DFT results

At the DFT-PBEsol level, Br$_6$CsOs (R$\bar{3}$m) (under 4 GPa) (remark: doubtful: a missing or small moment may come from starting with too little spin, or none) shows a magnetic moment per atom of 0.13 μ_B/atom.
At the optB88-vdW level, Cu$_5$Ta$_3$ (P4/mmm) (biaxial ε$_∥$ = +0.8%, (001) plane) shows a D(E) averaged from about 0.2 eV below to about 0.2 eV above E$_F$ of 0.846 states/eV per atom.
According to PET-OMAD-S (machine-learned potential), MgCdGe (F-43m) (+1.5% uniaxial strain along [111]) has a volume per atom of 21.8 Å³ per atom.
At the r2SCAN+rVV10 level, NbNi$_2$ (I4/mmm) shows a D(E) averaged from about 0.2 eV below to about 0.2 eV above E$_F$ of 0.484 states/eV per atom and an average electron speed at the Fermi level of 3.949 10⁵ m/s.
At the DFT-PBEsol level, LiMnIrO6 (P-31m) shows a volume per atom of 10.4 Å³ per atom.
According to PET-MAD-S 1.6 (machine-learned potential), zinc-blende ZnO ([110]–[001] shear strain: +3.38%) has a strain energy E$_s$ of 2.975 meV atom⁻¹ and a tangential stress of 2.333 GPa.
According to PET-OMat-S (machine-learned potential), Ge$_2$Ir$_3$Pt (P$\bar{6}$m2) (remark: without LO-TO splitting) has an ω$_{max}$(Γ) of 228 cm^-1.
According to PET-MAD-S 1.6 (machine-learned potential), ordered Cd$_{0.6}$Hg$_{0.4}$S$_{0.6}$Te$_{0.4}$ (I$\bar{4}$m2) has a formation energy from the elements of -0.50 eV atom⁻¹.